First-principles data

According to r2SCAN molecular dynamics, the recoil ejection of F from the surface of initially clean Al(110) with 6.7 F atoms added per nm² (single recoil event of 8.173 eV, outermost F knocked outward at 0° to the surface normal, 1 F-Al bond to the substrate, 0.90 nm² supercell at 0 K) has a F rise (t = 6.17 fs) of 0.53 Å, a F rise (t = 13.52 fs) of 1.07 Å, a F rise (t = 21.04 fs) of 1.51 Å, a F rise (t = 32.37 fs) of 2.04 Å, a F rise (t = 46.26 fs) of 2.57 Å and a F rise (t = 59.25 fs) of 3.01 Å.